First-principles data

(0001) face of wurtzite-structure ZnO after hydroxylation, carrying 5.6 OH bridges per nm², surface Zn atom (bonded to 3 O, and to C of the adsorbate; 1.0 Å below the adsorbate-free surface's top heavy atom) beside reacted InMe3 (split into C2H6In (on O) and CH3 (on Zn)), adsorbate coverage of 0.92 per nm² | r2SCAN on r2SCAN+rVV10 geometries (remark: the slab has an unscreened polarization field; other products may be lower) | ground-state partial charge on Zn from Bader analysis 1.10 e | Bader charge on Zn in the core-hole state, including the charge of the hole 1.67 e
monoclinic IGZO (space group P2/m, No. 10), vacancy–tin complex (v<sub>Ga</sub>–Sn<sub>Ga</sub>), Ga and Zn ordered in rows, charge -2, atom: Zn with 5 O at 1.97 to 2.08 Å, 3.1 Å from the defect | r2SCAN | ground-state q<sub>Bader</sub>(Zn) 1.35 e | Zn Bader charge variation ΔQ with respect to the perfect lattice 0.02 e
ordinary-density a-SiO<sub>2</sub> from a bond-switching model, with one extra Zn atom, total charge 0, sample mean over the set of cells | r2SCAN (remark: the glass is a bond-switching model) | Q<sub>Bader</sub>(Zn) at the saddle point of the migration path 0.19 e | saddle-point net spin moment for migration 0 μ_B | d<sub>NN</sub>(Zn) at the migration transition state 2.67 Å | host strain energy at the saddle point of the hop 0.64 eV